First-principles data

When cleavage along a (111) plane doped with Mg at Si sites in silicon (Fd3̄m, cubic) (1.95 Mg atoms/nm² (1 per 4 primitive surface cells), charge-neutral supercell, cleaved between atomic layers 2.36 Å apart) is calculated with HSE06 on r²SCAN geometries (remark: not checked against measurements; may depend on the slab's thickness; less certain, as the guest may lift the face's reconstruction), the segregation energy per Mg atom from the bulk to the relaxed fracture surface (negative for an embrittler) is -2.84 eV, the relative change in relaxed work of separation with respect to the pure crystal is -29.1 % and the relaxed work of separation W_sep (both surfaces combined) is 2.17 J/m2.

We ran DFT (PBEsol) on cleavage along a (0001) plane doped with Mg at Co sites in cobalt (P6₃/mmc, hexagonal) (4.78 Mg atoms/nm² (1 per 4 primitive surface cells), charge-neutral supercell, cleaved between atomic layers 1.98 Å apart) (remark: this method missed its lab check) and found that its segregation energy per Mg atom from the bulk to the relaxed fracture surface (negative for an embrittler) is -1.53 eV and its relative change in relaxed work of separation with respect to the pure crystal is -23.1 %.